Computed values

| Compound | Case | Method | Result |
|---|---|---|---|
| TS1 structure for attack of HF on Si(NH2)3-NHBH2 (a molecular model of SiBN) leading to Si–N cleavage in water | 3 further explicit waters, etchant at 1 mol/L, associative path; at this point: Si-F forms | ωB97M-V/SMD//B3LYP-D4 | Wiberg bond index of the Si–N bond to the leaving group 0.70; IAO partial charge of the central Si 1.76 e; IAO-derived partial atomic charge on the N being displaced -0.95 e; Wiberg bond order (WBO) of the forming silicon–fluorine bond 0.12 |
| the first transition state in the aqueous cleavage of the Si-N bond of Si(NH2)2F-NHSiH3 (a cluster model of silicon nitride) by HF2⁻ | no further explicit waters, etchant at 1 mol/L, associative path; at this point: Si-F forms | ωB97M-V/SMD//B3LYP-D4 | Wiberg bond index of the Si–N bond to the leaving group 0.75; IAO partial charge of the central Si 1.84 e; IAO-derived partial atomic charge on the N being displaced -1.20 e; Wiberg bond order (WBO) of the forming silicon–fluorine bond 0.11 |
| Si(NH2)2F-N(SiH3)2 in water | before the bond indicated by the dash is attacked | ωB97M-V/SMD//B3LYP-D4 | Wiberg bond index of the Si–N bond to the leaving group 0.73; IAO partial charge of the central Si 1.84 e; IAO-derived partial atomic charge on the N being displaced -1.35 e; highest occupied orbital eigenvalue εH -9.844 eV; energy of the lowest unoccupied molecular orbital (which may be diffuse) 0.848 eV |
| first intermediate in the aqueous cleavage of the Si-N bond of Si(NHSiH3)3-NH2 (a cluster model of silicon nitride) by HF with H3PO4 | 3 further explicit waters, etchant at 1 mol/L, its parts already together, associative path; at this point: adduct | ωB97M-V/SMD//B3LYP-D4 | Wiberg bond index of the Si–N bond to the leaving group 0.38; IAO partial charge of the central Si 1.71 e; IAO-derived partial atomic charge on the N being displaced -0.77 e; new-bond Si–O Wiberg index 0.47 |
| the third intermediate in the aqueous cleavage of the Si-N bond of Si(NH2)2F-N(SiH3)2 (a cluster model of silicon nitride) by water (helped by H3PO4) | 3 further explicit waters, etchant at 1 mol/L, associative path; at this point: adduct | ωB97M-V/SMD//B3LYP-D4 | Wiberg bond index of the Si–N bond to the leaving group 0.70; IAO partial charge of the central Si 1.84 e; IAO-derived partial atomic charge on the N being displaced -1.35 e; new-bond Si–O Wiberg index 0.76 |
| the second intermediate in the aqueous cleavage of the Si-N bond of Si(NH2)2F-NHSiH3 (a cluster model of silicon nitride) by water (helped by H2PO4⁻) | 3 further explicit waters, etchant at 1 mol/L, associative path; at this point: adduct | ωB97M-V/SMD//B3LYP-D4 | Wiberg bond index of the Si–N bond to the leaving group 0.80; IAO partial charge of the central Si 1.82 e; IAO-derived partial atomic charge on the N being displaced -1.18 e; new-bond Si–O Wiberg index 0.45 |
| the first intermediate in the aqueous cleavage of the Si-N bond of Si(NHSiH3)2F-NHSiH3 (a cluster model of silicon nitride) by NH2OH (by its O) | 3 further explicit waters, etchant at 1 mol/L, associative path; at this point: adduct | ωB97M-V/SMD//B3LYP-D4 | Wiberg bond index of the Si–N bond to the leaving group 0.74; IAO partial charge of the central Si 1.75 e; IAO-derived partial atomic charge on the N being displaced -1.18 e; new-bond Si–O Wiberg index 0.47 |
| the first transition state in the aqueous cleavage of the Si-N bond of Si(NHSiH3)2(NH2)-NHSiH3 (a cluster model of silicon nitride) by HF with H3O⁺ | 3 further explicit waters, etchant at 1 mol/L, its parts already together, associative path; at this point: Si-F forms and 3 H transfers | ωB97M-V/SMD//B3LYP-D4 | Wiberg bond index of the Si–N bond to the leaving group 0.80; IAO partial charge of the central Si 1.75 e; IAO-derived partial atomic charge on the N being displaced -1.18 e; Wiberg bond order (WBO) of the forming silicon–fluorine bond 0.10 |
| first transition structure in the reaction where HF cleaves the Si–N bond of Si(NH2)2F–NHSiH3 (a molecular model of silicon nitride) in water | 3 further explicit waters, etchant at 1 mol/L, associative path; at this point: Si-F forms | ωB97M-V/SMD//B3LYP-D4 | Wiberg bond index of the Si–N bond to the leaving group 0.83; IAO partial charge of the central Si 1.89 e; IAO-derived partial atomic charge on the N being displaced -1.20 e; Wiberg bond order (WBO) of the forming silicon–fluorine bond 0.08 |
| the second transition state in the aqueous cleavage of the Si-N bond of Si(NHSiH3)2(OH)-NHSiH3 (a cluster model of silicon nitride) by H2SO4 | 3 further explicit waters, etchant at 1 mol/L, its parts already together, associative path; at this point: H transfer | ωB97M-V/SMD//B3LYP-D4 | Wiberg bond index of the Si–N bond to the leaving group 0.42; IAO partial charge of the central Si 1.75 e; IAO-derived partial atomic charge on the N being displaced -0.93 e |
| second intermediate in the aqueous cleavage of the Si-N bond of Si(NH2)2-NH in the ring Si(NH2)2NH(SiH2NH) (a cluster model of silicon nitride) by water (helped by H3PO4) | 3 further explicit waters, etchant at 1 mol/L, associative path; at this point: adduct | ωB97M-V/SMD//B3LYP-D4 | Wiberg bond index of the Si–N bond to the leaving group 0.39; IAO partial charge of the central Si 1.74 e; IAO-derived partial atomic charge on the N being displaced -0.95 e; new-bond Si–O Wiberg index 0.67 |
| the second intermediate in the aqueous cleavage of the Si-N bond of Si(NH2)2F-NHSiH3 (a cluster model of silicon nitride) by HF with H3PO4 | 3 further explicit waters, etchant at 1 mol/L, its parts already together, associative path; at this point: adduct | ωB97M-V/SMD//B3LYP-D4 | Wiberg bond index of the Si–N bond to the leaving group 0.85; IAO partial charge of the central Si 1.91 e; IAO-derived partial atomic charge on the N being displaced -1.18 e |
| second transition state for Si–N bond cleavage in Si(OH)3-N(CH3)2 (SiCN cluster model) by H3PO4 in aqueous solution | 3 further explicit waters, etchant at 1 mol/L, associative path; at this point: Si-N breaks | ωB97M-V/SMD//B3LYP-D4 | Wiberg bond index of the Si–N bond to the leaving group 0.11; IAO partial charge of the central Si 1.92 e; IAO-derived partial atomic charge on the N being displaced -0.52 e |
| third transition state in the aqueous cleavage of the Si-N bond of Si(NH2)3-N(CH3)SiH3 (a cluster model of SiCN) by HF with H3O⁺ | 3 further explicit waters, etchant at 1 mol/L, its parts already together, associative path; at this point: 2 H transfers | ωB97M-V/SMD//B3LYP-D4 | Wiberg bond index of the Si–N bond to the leaving group 0.67; IAO partial charge of the central Si 1.75 e; IAO-derived partial atomic charge on the N being displaced -1.02 e |
| first intermediate in the aqueous cleavage of the Si-N bond of Si(NH2)3-NHBH2 (a cluster model of SiBN) by HF with H3O⁺ | 3 further explicit waters, etchant at 1 mol/L, its parts already together, associative path; at this point: adduct | ωB97M-V/SMD//B3LYP-D4 | Wiberg bond index of the Si–N bond to the leaving group 0.71; IAO partial charge of the central Si 1.75 e; IAO-derived partial atomic charge on the N being displaced -0.95 e; new-bond Si–O Wiberg index 0.41 |
| the fourth intermediate in the aqueous cleavage of the Si-N bond of Si(NHSiH3)(NH2)2-NH2 (a cluster model of silicon nitride) by HF with H3O⁺ | 3 further explicit waters, etchant at 1 mol/L, its parts already together, associative path; at this point: adduct | ωB97M-V/SMD//B3LYP-D4 | Wiberg bond index of the Si–N bond to the leaving group 0.45; IAO partial charge of the central Si 1.78 e; IAO-derived partial atomic charge on the N being displaced -0.76 e |
| second intermediate along the HF-mediated Si–N hydrolysis pathway of an aqueous SiF3-NHSiH3 cluster representing Si3N4 | 3 further explicit waters, etchant at 1 mol/L, associative path; at this point: adduct | ωB97M-V/SMD//B3LYP-D4 | Wiberg bond index of the Si–N bond to the leaving group 0.44; IAO partial charge of the central Si 2.01 e; IAO-derived partial atomic charge on the N being displaced -0.95 e; new-bond Si–O Wiberg index 0.73 |
| second TS of Si-N bond scission by the OH⁻ ion in aqueous solution (Si(NH2)3-NHSiF3 cluster model of silicon nitride) | 3 further explicit waters, etchant at 1 mol/L, associative path; at this point: Si-N breaks | ωB97M-V/SMD//B3LYP-D4 | Wiberg bond index of the Si–N bond to the leaving group 0.18; IAO partial charge of the central Si 1.76 e; IAO-derived partial atomic charge on the N being displaced -1.24 e |
| second reaction intermediate of Si-N bond breaking in the wet etching of SiCN by aqueous OH⁻ (cluster model Si(OH)3-NHSi(CH3)3) | 3 further explicit waters, etchant at 1 mol/L, associative path; at this point: adduct | ωB97M-V/SMD//B3LYP-D4 | Wiberg bond index of the Si–N bond to the leaving group 0.39; IAO partial charge of the central Si 1.84 e; IAO-derived partial atomic charge on the N being displaced -0.92 e |
| first transition state in the aqueous cleavage of the Si-N bond of Si(OH)3-N(SiH3)2 (a cluster model of silicon nitride) by HF with HCl | 3 further explicit waters, etchant at 1 mol/L, its parts already together, associative path; at this point: Si-F forms and H transfer | ωB97M-V/SMD//B3LYP-D4 | Wiberg bond index of the Si–N bond to the leaving group 0.50; IAO partial charge of the central Si 1.88 e; IAO-derived partial atomic charge on the N being displaced -1.10 e; Wiberg bond order (WBO) of the forming silicon–fluorine bond 0.16 |
| the fourth intermediate in the aqueous cleavage of the Si-N bond of Si(NH2)2F-N(SiH3)2 (a cluster model of silicon nitride) by H3PO4 | 3 further explicit waters, etchant at 1 mol/L, associative path; at this point: adduct | ωB97M-V/SMD//B3LYP-D4 | Wiberg bond index of the Si–N bond to the leaving group 0.61; IAO partial charge of the central Si 1.79 e; IAO-derived partial atomic charge on the N being displaced -1.32 e |
| the third transition state in the aqueous cleavage of the Si-N bond of Si(NHSiH3)(NH2)2-NH2 (a cluster model of silicon nitride) by HF with H3O⁺ | 3 further explicit waters, etchant at 1 mol/L, its parts already together, associative path; at this point: 2 H transfers | ωB97M-V/SMD//B3LYP-D4 | Wiberg bond index of the Si–N bond to the leaving group 0.68; IAO partial charge of the central Si 1.76 e; IAO-derived partial atomic charge on the N being displaced -0.94 e |
| Si(NH2)2(OH)-NHSiH3 cluster model of silicon nitride at the third transition state of NH3-mediated Si–N bond hydrolysis in water | 3 further explicit waters, etchant at 1 mol/L, associative path; at this point: H transfer | ωB97M-V/SMD//B3LYP-D4 | Wiberg bond index of the Si–N bond to the leaving group 0.50; IAO partial charge of the central Si 1.77 e; IAO-derived partial atomic charge on the N being displaced -1.04 e |
| the fifth transition state in the aqueous cleavage of the Si-N bond of Si(NHSiH3)2F-NHSiH3 (a cluster model of silicon nitride) by water (helped by H3PO4) | 3 further explicit waters, etchant at 1 mol/L, associative path; at this point: H transfer | ωB97M-V/SMD//B3LYP-D4 | Wiberg bond index of the Si–N bond to the leaving group 0.45; IAO partial charge of the central Si 1.78 e; IAO-derived partial atomic charge on the N being displaced -0.92 e |
| first intermediate in the aqueous cleavage of the Si-N bond of Si(OSiH3)2(NH2)-NHSiH3 (a cluster model of silicon oxynitride) by HF | 3 further explicit waters, etchant at 1 mol/L, associative path; at this point: adduct | ωB97M-V/SMD//B3LYP-D4 | Wiberg bond index of the Si–N bond to the leaving group 0.80; IAO partial charge of the central Si 1.83 e; IAO-derived partial atomic charge on the N being displaced -1.18 e; new-bond Si–F Wiberg index 0.47 |
| the first transition state in the aqueous cleavage of the Si-N bond of Si(NHSiH3)F2-NHSiH3 (a cluster model of silicon nitride) by OH⁻ | 3 further explicit waters, etchant at 1 mol/L, associative path; at this point: Si-O forms and H transfer | ωB97M-V/SMD//B3LYP-D4 | Wiberg bond index of the Si–N bond to the leaving group 0.81; IAO partial charge of the central Si 1.92 e; IAO-derived partial atomic charge on the N being displaced -1.20 e; Wiberg bond order (WBO) of the forming silicon–oxygen bond 0.12 |
| seventh intermediate in the aqueous cleavage of the Si-N bond of Si(NH2)2(OH)-NHSiH3 (a cluster model of silicon nitride) by water (helped by H3PO4) | 3 further explicit waters, etchant at 1 mol/L, associative path; at this point: adduct | ωB97M-V/SMD//B3LYP-D4 | Wiberg bond index of the Si–N bond to the leaving group 0.45; IAO partial charge of the central Si 1.78 e; IAO-derived partial atomic charge on the N being displaced -0.94 e |
| first transition state in the aqueous cleavage of the Si-N bond of Si(NH2)2-NH in the ring Si(NH2)2NH(SiH2NH)2 (a cluster model of silicon nitride) by water | 3 further explicit waters, in pure water, associative path; at this point: Si-O forms | ωB97M-V/SMD//B3LYP-D4 | Wiberg bond index of the Si–N bond to the leaving group 0.76; IAO partial charge of the central Si 1.74 e; IAO-derived partial atomic charge on the N being displaced -1.20 e; Wiberg bond order (WBO) of the forming silicon–oxygen bond 0.14 |
| first intermediate in the aqueous cleavage of the Si-N bond of Si(OH)3-NHSiH3 (a cluster model of silicon nitride) by HO2⁻ (keeping its O-O bond) | 3 further explicit waters, etchant at 1 mol/L, associative path; at this point: adduct | ωB97M-V/SMD//B3LYP-D4 | Wiberg bond index of the Si–N bond to the leaving group 0.72; IAO partial charge of the central Si 1.82 e; IAO-derived partial atomic charge on the N being displaced -1.19 e |
| second transition state in the aqueous cleavage of the Si-N bond of Si(OH)3-NH2 (a cluster model of silicon nitride) by HF with H3O⁺ | 3 further explicit waters, etchant at 1 mol/L, its parts already together, associative path; at this point: Si-N breaks and H transfer | ωB97M-V/SMD//B3LYP-D4 | Wiberg bond index of the Si–N bond to the leaving group 0.09; IAO partial charge of the central Si 1.99 e; IAO-derived partial atomic charge on the N being displaced -0.86 e |
| third transition state in the aqueous cleavage of the Si-N bond of Si(NH2)2-NH in the ring Si(NH2)2NH(SiH2NH) (a cluster model of silicon nitride) by HF | 3 further explicit waters, etchant at 1 mol/L, associative path; at this point: Si-N breaks and H transfer | ωB97M-V/SMD//B3LYP-D4 | Wiberg bond index of the Si–N bond to the leaving group 0.33; IAO partial charge of the central Si 1.80 e; IAO-derived partial atomic charge on the N being displaced -0.99 e |
| the fourth transition state in the aqueous cleavage of the Si-N bond of Si(NH2)(OH)2-N(SiH3)2 (a cluster model of silicon nitride) by HF2⁻ | 3 further explicit waters, etchant at 1 mol/L, associative path; at this point: Si-N breaks | ωB97M-V/SMD//B3LYP-D4 | Wiberg bond index of the Si–N bond to the leaving group 0.15; IAO partial charge of the central Si 1.91 e; IAO-derived partial atomic charge on the N being displaced -1.17 e |